Simulation summary

Q: What does PBEsol give for the (11-20) surface of Ta2WMoC4 in P3m1 (5.9 Å film)?
A: The work function is 4.29 eV.

Q: What does r2SCAN+D3(BJ) give for monoclinic Bi3AsS3(010) surface in P21/m (10.3 Å thick)?
A: The valence band maximum below the vacuum level is 4.74 eV.

Q: What does HSE06 give for Ta2Ni3 in P4/nmm (remark: doubtful: it includes the strain energy of another functional's geometry)?
A: The heat of formation is -0.29 eV atom⁻¹.

Task: estimate the mBEEF result for tetragonal ordered ScP0.5Sb0.5 in P4/mmm.
Answer: density of electronic states g(E) within roughly 0.4 eV on either side of the Fermi level 0.125 states/eV per atom

Q: What does r2SCAN give for a neutral Li interstitial in CuPt-ordered InGaSb2 in R3m (28-atom cell)?
A: The maximum atomic displacement in the host lattice is 0.140 Å.

Q: What does PBEsol give for a neutral nickel-on-copper antisite in tetragonal Cu2AgNi in P4/mmm (32-atom cell, μi = μi(pure element))?
A: The formation energy E_f is 0.25 eV.

Q: What does PBEsol give for a silver dopant on a platinum site (site 2 of 3) in tetragonal AlPt3 in P4/mbm (1 of 24 replaced)?
A: The density of electronic states g(E) within roughly 0.4 eV on either side of the Fermi level is 0.490 states/eV per atom.

Q: What does r2SCAN give for a neutral palladium-on-sulfur antisite in cubic BiPdS in P213 (cell size N_atoms = 24)?
A: The density of electronic states g(E) within roughly 0.4 eV on either side of the Fermi level is 0.379 states/eV per atom.

Task: estimate the r2SCAN result for monoclinic Ag2AuBa4 in C2/m.
Answer: atomic volume 41.9 A^3/atom

Q: What does r2SCAN give for the (11-20) surface of TaMo2C in P63/mmc (4.5 Å film)?
A: The density of electronic states g(E) within roughly 0.2 eV on either side of the Fermi level is 1.019 states/eV per atom.

Task: estimate the PBEsol result for trigonal Al2AuAgSc2 in P3.
Answer: heat of formation -0.61 eV atom⁻¹

Task: estimate the EAM (force field) result for tetragonal Mo3Ta in P4/nmm.
Answer: atomic volume 16.1 A^3/atom

Task: estimate the HISS result for monoclinic AlLa2Si(100) surface in P21/m (11.7 Å thick).
Answer: calculated VBM–CBM gap 0.00 eV

Q: What does r2SCAN give for orthorhombic Co2MgO3 in Immm (remark: not the ground state)?
A: The atomic volume is 9.5 A^3/atom.

Q: What does r2SCAN give for orthorhombic NiSi2P3(100) surface in Imm2 (7.0 Å thick)?
A: The electron affinity is 5.38 eV.

Task: estimate the HISS result for monoclinic SnCu2Ca2(010) surface in C2/c (11.2 Å thick).
Answer: work function 3.21 eV